First-principles data

- cubic Heusler Mn3Ge (Fm-3m): LDA (remark: doubtful: it includes the strain energy of another functional's geometry) ΔEf -0.1 eV atom⁻¹
- ordered Ga0.5Al0.5N (Cm, No. 8), ordered Cm structure with 44% unlike-atom pairs: optB88-vdW (remark: doubtful: it includes the strain energy of another functional's geometry) ΔEf -1.1 eV atom⁻¹
- In2NP (P-3m1, No. 164): PET-OMat-S (machine-learned potential) ΔEf 0.4 eV atom⁻¹
- CoGeRuSi (P4mm, No. 99): PBEsol ΔEf -0.3 eV atom⁻¹
- ordered CuCl0.5I0.5 (Pmc21, No. 26): PBE ΔEf -0.3 eV atom⁻¹
- AgMnO5V (Pmn21, No. 31): PBE+U ΔEf -1.7 eV atom⁻¹
- AlClCuN (R3m, No. 160): PBE+D3(BJ) ΔEf 0.0 eV atom⁻¹
- ordered SnSe1.25S0.75 (Cm, No. 8), ordered Cm structure with 58% unlike-atom pairs: vdW-DF-C09 (remark: doubtful: it includes the strain energy of another functional's geometry) ΔEf -0.5 eV atom⁻¹
- BiEu3P (P-6m2, No. 187): PET-OMat-S (machine-learned potential) ΔEf -0.8 eV atom⁻¹
- In2GaNAs2 (Imm2): PET-OMat-S (machine-learned potential) ΔEf 0.0 eV atom⁻¹
- BaSrRu2O6 (Imm2): revTPSS (remark: doubtful: it includes the strain energy of another functional's geometry) ΔEf -1.8 eV atom⁻¹
- La4N2S3 (Pnnm): SevenNet-l3i5 (machine-learned potential) ΔEf -2.0 eV atom⁻¹